Simulation summary

Compound	Space group	Functional	Remark	Energy of mixing from LaGaO3 and LaMnO3 in the R-3c structure [meV/atom]
La2MnGaO6	#148	r2SCAN+rVV10	doubtful: it includes the strain energy of another functional's geometry	39.17